[r2SCAN meta-GGA] In5Ag2 [I4/mmm] (remark: elastically unstable): density ρ = 8.03 g/cm³
[r2SCAN meta-GGA] Ba2CaPd4In3 [P-4m2]: density ρ = 7.02 g/cm³
[r2SCAN meta-GGA] CoFe15 [Pm-3m]: density ρ = 8.00 g/cm³
[r2SCAN+rVV10] Ba8P5 [C2/m]: density ρ = 3.66 g/cm³
[r2SCAN+rVV10] Ba5As3 [P63/mcm]: density ρ = 5.13 g/cm³
[r2SCAN+U] Ti2AlO4 [I-4] (remark: elastically unstable): density ρ = 4.20 g/cm³
[r2SCAN meta-GGA] EuK3Si2O7 [P63/mmc]: density ρ = 3.46 g/cm³; vs experimental value: EuK3Si2O7 (type A): density = 3.41 g/cm³ (single crystal)
[r2SCAN meta-GGA] IrV2Ti [Ama2]: density ρ = 10.1 g/cm³